Within r2SCAN, Cd₂P₃I [#15] is found to have a powder SHG coefficient of 0.00 pm/V and a maximum SHG coefficient d for parallel pump and harmonic polarizations of 0.00 pm/V. Within r2SCAN+U and HSE06, Tutton salt Tl₂Ni(SO₄)₂·6H₂O is found to have a high-frequency dielectric constant of 2.57, an ionic dielectric constant of 5.58, an index of refraction of 1.60, a birefringence Δn of 0.019, a reflectance R (hν < E_g) of 0.054 and an electronic polarizability α_e of 27.4 Å³ per formula unit. Measurements on it find a refractive index of 1.6024 (Tutton's salt, at 589 nm, least principal value) and a size of the birefringence of 0.02 (monoclinic Tutton's salt, single crystal, at 589 nm). Within HSE06, BaAu₂GeSe₂S₂ [#5] is found to have a high-frequency dielectric constant of 6.31, an index of refraction of 2.51, a birefringence Δn of 0.289, a reflectance R (hν < E_g) of 0.185 and an electronic polarizability α_e of 31.9 Å³ per formula unit. Within r2SCAN and r2SCAN+rVV10, BaYAgS₃ [#11] is found to have a highest polar longitudinal optical phonon frequency of 309 cm⁻¹. Within r2SCAN, Cs₂KYF₆ [#225] (remark: has imaginary modes) is found to have a maximum imaginary frequency in the phonon spectrum (given as negative) of -47 cm⁻¹ and a maximum phonon frequency of 488 cm⁻¹. VMnPd6 [P4/mmm] was studied in PBEsol, where its electron-phonon resistivity at 300 K equals 28.0 micro-ohm cm. Sr₄Fe₃MoO₁₂ [#123] was studied in r2SCAN+U and HSE06 (remark: has imaginary modes), where its high-frequency dielectric constant equals 6.77, its index of refraction equals 2.60, its birefringence Δn equals 0.373, its reflectance R (hν < E_g) equals 0.198, its electronic polarizability α_e equals 37.9 Å³ per formula unit and its highest polar longitudinal optical phonon frequency equals 761 cm⁻¹. NaAgO [I4/mmm] was studied in r2SCAN, where its effective LO phonon energy ħω_LO equals 46 meV.